AuIn3P4 (space group Pmmm) was studied in r²SCAN (remark: doubtful: it includes the strain energy of another functional's geometry), where its formation energy per atom equals 0.29 eV per atom. Within GW (G0W0@PBE), MgSiN2 (magnesium silicon nitride) (space group R3m) is found to have a calculated bandgap energy of 3.00 eV. Measurements on MgSiN2 (Pna21) find a band gap of 5.6 eV (X-ray emission and absorption).